First-principles data

a mean-field microkinetic model on RPBE//rev-vdW-DF2 (worse than guessing on published processes) predicts that thermal ALD of TiSi2 on Si-terminated C54-TiSi2(111) from TiCpCl3, then Si3H8 (doses: 10 Pa for 2 s then 100 Pa for 10 s, with 5 s purges) (remark: this model missed its lab check; the model has no sink for the precursor's carbon, so any that stays limits growth; saturation is unsure, as dense layers rebuild the surface; no growth of TiSi2; that may be false, as this functional puts deposition too far uphill; not yet steady) has a net Si growth per cycle (400 °C) of 0.046 atoms/nm² and a net Ti growth per cycle (400 °C) of 0.00 atoms/nm². a mean-field microkinetic model on RPBE//rev-vdW-DF2 (worse than guessing on published processes) predicts that thermal ALD of WSi2 on Si-terminated tetragonal WSi2(112) from WCl5, then Si3H8 (doses: 10 Pa for 2 s then 100 Pa for 10 s, with 5 s purges) (remark: this model missed its lab check; some by-products' volatility is assumed; saturation is unsure, as dense layers rebuild the surface; no growth of WSi2; that may be false, as this functional puts deposition too far uphill; not yet steady) has a net Si growth per cycle (100 °C) of -0.012 atoms/nm², a net W growth per cycle (100 °C) of 0.00 atoms/nm², a net Si growth per cycle (200 °C) of 0.00 atoms/nm² and a net W growth per cycle (200 °C) of 0.028 atoms/nm². a mean-field microkinetic model on rev-vdW-DF2 (worse than guessing on published processes) gives the thermal ALD cycle TaCl5 → purge → SiH3N(CH3)2 → purge for TaSi2 on the Si-terminated (10-12) surface of TaSi2 (doses: 10 Pa for 2 s then 100 Pa for 10 s, with 5 s purges) (remark: this model missed its lab check; some by-products' volatility is assumed; saturation is unsure, as dense layers rebuild the surface; no growth of TaSi2, with solid SiC favoured; that may be false, as this functional puts deposition too far uphill) a net Si growth per cycle (200 °C) of 0.00 atoms/nm² and a net Ta growth per cycle (200 °C) of 0.00 atoms/nm².